DFT results

Crystal & Symmetry & Case & Theory & Result \\
\hline
NiS & Fm-3m, #225 & - & DFT-PBE & density of states within about 0.2 eV of the Fermi energy 0.705 states/eV per atom; Fermi velocity averaged over the Fermi surface 6.570 10⁵ m/s; total-energy difference E − E_P-3m1 61.63 meV atom⁻¹ \\
GeSi$_{3}$ & P-6m2, #187 & -0.75% equibiaxial strain in (11-20) & hybrid DFT (HSE06) & calculated VBM–CBM gap 0.76 eV \\
Cl$_{6}$Cs$_{4}$Zn & Im-3m, #229 & uniaxial strain ∥ [001]: +3%, transverse dimensions constant & HSE06@PBE & calculated VBM–CBM gap 5.18 eV \\
β-Zn2V2O7 & C2/m & at 12 GPa & DFT-PBE & a 6.342 Å; lattice parameter b 8.250 Å; c-axis lattice parameter 4.920 Å; crystal density 4.550 g/cc; average distance from each atom to its closest neighbor 1.760 Å; shortest bond length from O to its first coordination sphere 1.701 Å \\